| compound | space group | method | magnetization M [μB/atom] |
|---|---|---|---|
| Eu₂Sc₂O₅ | Ima2 | DFT-r2SCAN | 1.6 |
| Li2HfO3 | C2/c | DFT-HSE06 | 0.0 |